{"compound": "tetragonal MnBaSb2", "space_group": "I4/mmm", "method": "DFT-HSE06", "magnetization M [Bohr magnetons per atom]": 0.00}
{"compound": "TaCoW2", "space_group": "F-43m", "method": "DFT-PBEsol", "remark": "not the ground state", "magnetization M [Bohr magnetons per atom]": 0.39}
{"compound": "cubic iron platinum (FePt)", "space_group": "Pm-3m", "method": "DFT-PBEsol", "remark": "not the ground state", "magnetization M [Bohr magnetons per atom]": 1.72, "experiment": "FePt (L1_0, P4/mmm): saturation moment per atom 1.7 μB (approximate value, magnetometry)"}
{"compound": "tetragonal FeCdO2", "space_group": "P4/mmm", "system": "on the lattice of MgCdO2", "method": "DFT-PBEsol", "magnetization M [Bohr magnetons per atom]": 1.01}
{"compound": "rhombohedral TlCuO2", "space_group": "R-3m", "system": "at 6 GPa", "method": "optB88-vdW", "magnetization M [Bohr magnetons per atom]": 0.00}
{"compound": "cubic NiTmAs", "space_group": "F-43m", "method": "WC", "remark": "doubtful: the run may have ended in a false, metastable or unconverged electronic or spin state", "magnetization M [Bohr magnetons per atom]": 0.60}
{"compound": "rhombohedral VKS2", "space_group": "R3m", "method": "DFT-PBEsol", "magnetization M [Bohr magnetons per atom]": 0.50}
{"compound": "hexagonal Co3Ir", "space_group": "P-6m2", "system": "+2% biaxial strain in the (0001) plane, other dimensions held", "method": "WC", "magnetization M [Bohr magnetons per atom]": 1.27}
{"compound": "HfNbCrN3", "space_group": "P3m1", "method": "DFT-r2SCAN", "magnetization M [Bohr magnetons per atom]": 0.41}
{"compound": "rhombohedral Pt3FeZr2", "space_group": "R-3m", "system": "+3.6% shear strain between [0001] and [1-100]", "method": "DFT-PBEsol", "magnetization M [Bohr magnetons per atom]": 0.30}
{"compound": "tetragonal PtMn4Fe5", "space_group": "P4/mmm", "method": "DFT-PBEsol", "magnetization M [Bohr magnetons per atom]": 1.45}
{"compound": "MnFeCo3Ni3", "space_group": "P-4m2", "system": "+1.2% biaxial strain in the (001) plane", "method": "DFT-PBEsol", "magnetization M [Bohr magnetons per atom]": 1.40}